Computed values

DD-RSH-CAM run on ordered In0.25Al0.75As [P-43m], indium-site zinc, ordered alloy finished: d_NN(Zn–As) at q = -1 = 2.48 Å, off-centre displacement of the Zn atom at charge -1 = 0.00 Å